First-principles data

amorphous SiO2 with 4.1 OH per nm², reaction O-[C3H9Si]* + HfCp(OMe)3 → O-Hf(C5H5)(OMe)2* + [C3H9Si]OMe (HfCp(OMe)3 = (cyclopentadienyl)trimethoxohafnium) at a full inhibitor layer of (dimethylamino)trimethylsilane (bound by SiMe3(NMe2) + H* → SiC3H9* + C2H7N; 2.8 per nm²), 1.45 nm² cell, gas at 10 Pa by transition-state theory on ωB97M-V//r²SCAN+rVV10 (remark: not checked against measurements; one patch of a glass that a learned potential made; the slab has a lower form; with estimated vibrations) → decadic logarithm of the rate coefficient in s⁻¹ for reaction out of the adsorbed state at 250 °C -5.6